Simulation summary

[PET-OMAD-S (machine-learned potential)] CdBe2SeS2 in Cc: Hill-averaged shear modulus GH = 38.51 GPa, Young's modulus (Voigt–Reuss–Hill average) = 98.44 GPa, largest normal-mode wavenumber at the simulation cell's Brillouin-zone center = 546.1 1/cm, mixing energy relative to CdBe2S3 and CdBe2Se3 in the Cc structure = 15.01 meV/atom, Voigt-Reuss-Hill Poisson ratio ν_VRH = 0.278, longitudinal wave velocity of the polycrystalline aggregate = 5.450 km s⁻¹
[PET-MAD-S 1.6 (machine-learned potential)] RhPt5 in Cmmm: Hill-averaged shear modulus GH = 51.22 GPa, Young's modulus (Voigt–Reuss–Hill average) = 142.5 GPa, Voigt-Reuss-Hill Poisson ratio ν_VRH = 0.392, longitudinal wave velocity of the polycrystalline aggregate = 3.816 km s⁻¹, S-wave velocity of the polycrystalline material = 1.611 km s⁻¹, θD from the mean sound velocity = 219.3 K
[MACE-MPA-0 (machine-learned potential)] CaPtGeSi2 in I4mm: Hill-averaged shear modulus GH = 30.02 GPa, Young's modulus (Voigt–Reuss–Hill average) = 81.53 GPa, elastic stiffness constant C11 = 137.9 GPa, elastic stiffness constant C12 = 55.25 GPa, elastic stiffness constant C13 = 80.20 GPa, elastic stiffness constant C33 = 165.9 GPa
[PET-OMat-S (machine-learned potential)] Zr4RuAlC2 in P-6m2: Hill-averaged shear modulus GH = 64.81 GPa, Young's modulus (Voigt–Reuss–Hill average) = 167.7 GPa, elastic stiffness constant C11 = 233.7 GPa, elastic stiffness constant C12 = 92.63 GPa, elastic stiffness constant C13 = 76.23 GPa, elastic stiffness constant C33 = 261.7 GPa
[DFT-PBEsol] KLiTe in P4/nmm: Hill-averaged shear modulus GH = 12.57 GPa, Young's modulus (Voigt–Reuss–Hill average) = 31.46 GPa, elastic stiffness constant C11 = 42.33 GPa, elastic stiffness constant C12 = 8.14 GPa, elastic stiffness constant C13 = 14.36 GPa, elastic stiffness constant C33 = 31.62 GPa
[DFT-PBEsol] zinc metasilicate in R3m: Hill-averaged shear modulus GH = 67.49 GPa, Young's modulus (Voigt–Reuss–Hill average) = 182.6 GPa, elastic stiffness constant C11 = 268.1 GPa, elastic stiffness constant C12 = 197.0 GPa
[MACE-MPA-0 (machine-learned potential)] TiAl2Cu2 in R-3m: Hill-averaged shear modulus GH = 23.45 GPa, Young's modulus (Voigt–Reuss–Hill average) = 65.51 GPa, largest normal-mode wavenumber at the simulation cell's Brillouin-zone center = 274.0 1/cm, Voigt-Reuss-Hill Poisson ratio ν_VRH = 0.397, longitudinal wave velocity of the polycrystalline aggregate = 5.067 km s⁻¹, S-wave velocity of the polycrystalline material = 2.098 km s⁻¹
[PET-OMat-S (machine-learned potential)] Zr2Nb3Fe in R-3m: Hill-averaged shear modulus GH = 51.78 GPa, Young's modulus (Voigt–Reuss–Hill average) = 138.9 GPa, elastic stiffness constant C11 = 215.7 GPa, elastic stiffness constant C12 = 112.7 GPa, elastic stiffness constant C13 = 110.6 GPa, elastic stiffness constant C33 = 213.5 GPa
[DFT-PBEsol] Cs4MgAs2 in R-3m: Hill-averaged shear modulus GH = 5.06 GPa, Young's modulus (Voigt–Reuss–Hill average) = 13.31 GPa, elastic stiffness constant C11 = 20.56 GPa, elastic stiffness constant C12 = 8.18 GPa, elastic stiffness constant C13 = 5.87 GPa, elastic stiffness constant C33 = 27.49 GPa
[BEEF-vdW] Ba4S3O in P-43m: Hill-averaged shear modulus GH = 4.90 GPa, Young's modulus (Voigt–Reuss–Hill average) = 13.96 GPa, largest normal-mode wavenumber at the simulation cell's Brillouin-zone center = 263.8 1/cm, mixing energy relative to BaO and BaS in the F-43m structure = 27.88 meV/atom, Voigt-Reuss-Hill Poisson ratio ν_VRH = 0.424, longitudinal wave velocity of the polycrystalline aggregate = 3.251 km s⁻¹
[DFT-PBEsol] NaCaP in F-43m: Hill-averaged shear modulus GH = 24.79 GPa, Young's modulus (Voigt–Reuss–Hill average) = 61.54 GPa, elastic stiffness constant C11 = 79.02 GPa, elastic stiffness constant C12 = 19.92 GPa, elastic stiffness constant C44 = 22.04 GPa
[DFT (r2SCAN)] K2SiP2 in Ibam: Hill-averaged shear modulus GH = 14.08 GPa, Young's modulus (Voigt–Reuss–Hill average) = 35.99 GPa, Voigt-Reuss-Hill Poisson ratio ν_VRH = 0.278, longitudinal wave velocity of the polycrystalline aggregate = 4.720 km s⁻¹, S-wave velocity of the polycrystalline material = 2.615 km s⁻¹, θD from the mean sound velocity = 288.6 K